Computed values

MoSi2 (space group I4/mmm, no. 139), Mo-site Fe at a (110) planar stacking fault (SF), displacement vector 1/4[1-11] / RPBE on r2SCAN geometries (remark: not checked against measurements) / E_seg at the site nearest the fault plane, negative for binding: 0.151 eV / ΔE_seg (most favorable site near the fault, negative = segregation favored): -0.014 eV
AlN (space group P6_3mc, no. 186), ordered alloy with calcium at a site fraction x = 1/8 on the aluminum sublattice, wurtzite structure, neutral Al7CaN8 cell of symmetry Cm, in shear on (10-10) along [-12-10], other stresses relaxed / PBEsol (remark: not checked against measurements; the structure may change to another form before the highest stress; the cell distorts with no load, and only one orientation of that was followed; earlier instabilities weren't tested) / theoretical strength in shear τ_th (first local maximum of the Cauchy stress): 10.1 GPa / engineering shear strain at peak shear stress: 21 % / change in ideal shear strength relative to the pure host: -39.7 %
amorphous Al2O3 surface bearing 7.2 OH groups per nm², reaction BuCCH → C6H9* + H* (by C-H scission; BuCCH = 1-hexyne), 1.11 nm² periodic slab, gas held at 10 Pa / transition-state theory on ωB97M-V//r2SCAN+rVV10 (remark: r2SCAN+rVV10 missed its lab check on sticking probabilities; a lower path may exist; includes a surface proton's move; one patch of a glass that a learned potential made; the slab has a lower form; with estimated vibrations) / lg(k/s⁻¹) for the reaction starting from the adsorbed state, 250 °C: -2.6
nitrogen substituting for oxygen in amorphous indium gallium zinc oxide (In:Ga:Zn = 1:2:1), on a host O site, original nearest neighbours Ga (1.84 Å), Ga (1.87 Å) and Zn (2.33 Å) / r²SCAN (remark: a learned potential made the glass; not checked against measurements, and a related check on crystals missed; a single hole may be bound too weakly; one site in one model) / effective electron correlation energy (U): 0.71 eV
gas-phase reaction Sn(OiPr)4 + HF → SnF(OiPr)3 + iPrOH / PBE0-D3(BJ) / absolute wavenumber of the transition state's imaginary normal mode: 345 1/cm / transition-state F-H bond length (bond being broken): 1.110 angstrom / transition-state Sn-O bond length (bond being broken): 2.050 angstrom / R_TS(O-H) for bond formation: 1.236 angstrom / R_TS(Sn-F) for bond formation: 2.312 angstrom
cleavage of the W–O bond by aqueous H2PO4⁻ in the WO2(OH)-OWO2OH cluster model of WO3, extra explicit waters: 3, etchant: 1 M, path: new group binds to the metal first / LC-ωPBE-D3(BJ)/SMD//B3LYP-D4 (remark: this method missed its lab check; includes the metal's uptake of water; the metal may hold too few waters; forms with a further bridge, which can be much lower, were left out) / Gibbs energy change ΔG for forming the prereaction complex from the separated reactants at 25 °C: -36.1 kJ mol⁻¹ / G_rel of the intermediate after coordination of a new non-water ligand to the metal and before bond cleavage (25 °C, reference: separated reactants): -78.9 kJ mol⁻¹ / G(TS2) − G(separated reactants) for the W–O bond-breaking step at 25 °C: -35.0 kJ mol⁻¹ / Gibbs free energy change from the separated reactants to the product complex at 25 °C: -43.5 kJ mol⁻¹
beta-Si3N4 (space group P63/m), As on Si's site, charge -2, spin 1/2, about C1 symmetry, nucleus: As with 2 N at 1.88 to 1.91 Å, part of the defect and with the most spin / r2SCAN on HSE06 geometries (remark: this charge is never the stable one; the sign means little, as η is near 1) / quadrupole coupling constant e²qQ/h of ⁷⁵As: 175 MHz
gaseous NiF(OH), name: fluoro(hydroxo)nickel / ωB97M-V without VV10//ωB97X-D3(BJ) (remark: not checked against measurements) / isotropic static electronic polarizability: 4.35 Å³
adsorbate-free TiN(100), reaction SiH4 → SiH3* + H* (dissociative adsorption), 1.16 nm² supercell / transition-state theory on r2SCAN+rVV10 (remark: this method missed its lab check on barriers; its electronic state is in doubt) / log10 k (s⁻¹) for barrier crossing from the adsorbed state, 300 °C: 8.4 / log10 k (s⁻¹) for barrier crossing from the adsorbed state, 400 °C: 9.1
Cu (space group Fm-3m, no. 225), As_Cu at the ESF on the (111) plane / r²SCAN / Bader charge of As at the site nearest the fault plane: -0.38 e / d_min(As–X) at the site nearest the fault plane, X = any neighboring atom: 2.56 angstrom / QTAIM charge of As at a site remote from the fault: -0.38 e / distance between As and its closest neighboring atom, far from the fault: 2.561 angstrom / V_rel (far from the fault): 5.1 Å³
hexagonal 2H-WSe2 (P63/mmc) with Se sites 1% occupied by As (3.2×10²⁰ dopants/cm³), layered crystal in bulk form, neutral dopant superlattice, r2SCAN+rVV10 cell parameters of the undoped host, SOC excluded / r2SCAN on r2SCAN+rVV10 geometries (remark: the same calculation in HSE06 missed its lab check) / Drude optical mass parallel to c for the rigid valence bands of the undoped host with the same number of holes: 0.962 m0 / Drude optical mass transverse to c for the rigid valence bands of the undoped host with the same number of holes: 0.810 m0
F at the Mo/β-Si3N4 coincidence phase boundary, (110) plane of Mo against (0001) plane of β-Si3N4, one impurity atom per 1.05 nm², near-coincidence match of 15:2 surface cells, in-plane rotation 19.5°, misfit accommodated by straining Si3N4 3.6% and 1.5% / RPBE (remark: not checked against measurements; an idealized interface, with no sites tried inside the Si3N4; a lower, rearranged form isn't counted) / E_seg at the most favorable segregation site, relative to a substitutional site in bulk Mo (negative if bound): -4.16 eV
bare amorphous InGaZnO4, Cl atom (bonded to Si) of intact adsorbed SiH2Cl2, coverage 0.86 per nm² / r2SCAN ΔSCF on r2SCAN+rVV10 geometries (remark: not checked against measurements; one small patch, and a learned potential made the glass; at best metastable, as a reacted form is lower) / Cl 2p3/2 BE shift (reference: Cl attached to Si in SiH2Cl2 vapor): 0.29 eV / initial-state component of the Cl 2p3/2 binding energy shift with respect to Cl bound to Si in gaseous SiH2Cl2: 1.58 eV / Cl 2p3/2 core-level shift minus its initial-state part, relative to Cl bonded to Si in gas-phase SiH2Cl2: -1.29 eV
bare (0001) face of ruthenium, reaction C5H7O2* + NH3 → Hacac + NH2* at a full inhibitor layer of acetylacetone (enol) (bound by Hacac → C5H7O2* + ½ H2; 2.5 per nm²), surface cell area 1.57 nm² / RPBE//r2SCAN+rVV10 (remark: r2SCAN+rVV10 missed its lab check on layers' densities and losses) / reaction energy to the adsorbed products, relative to the separated reactants: 0.50 eV / overall reaction energy, separated reactants to separated products: -0.85 eV / reaction energy including product desorption, relative to the separated reactants, with the surface annealed: -0.84 eV / E_des of the gaseous product: -1.35 eV
NiH (space group Fm-3m, no. 225) / rev-vdW-DF2 (remark: not checked against measurements) / G_f at 200 °C vs. solid Ni and H2 gas at 1 bar (harmonic): 0.090 eV per atom / G_f at 300 °C vs. solid Ni and H2 gas at 1 bar (harmonic): 0.119 eV per atom / G_f at 400 °C vs. solid Ni and H2 gas at 1 bar (harmonic): 0.148 eV per atom
gaseous Rh(PMe3), name: (trimethylphosphine)rhodium / B2GP-PLYP-D3(BJ)//ωB97X-D3(BJ) (remark: not checked against measurements; more diffuse functions might bind the anion more; the ion is at best metastable) / EA (adiabatic): 0.62 eV / anion vertical detachment energy: 0.71 eV